DFT results

| formula | system | theory | shortest distance from the molecule's Cl to the surface's Mo [Å] | d_min(Mo_molecule–N_inhibitor) [Å] | h(Mo) of the precursor above the uppermost heavy atom of the unperturbed layer [Å] | total Bader charge of the adsorbed molecule [e] |
|---|---|---|---|---|---|---|
| pristine Mo(110) | MoCl5 adsorbed on a full inhibitor layer of 1,2,4-triazole (bound by triazole → C2H3N3*; 2.6 per nm²), 1.54 nm² supercell | r2SCAN+rVV10 | 2.52 | 2.25 | 1.3 | -1.20 |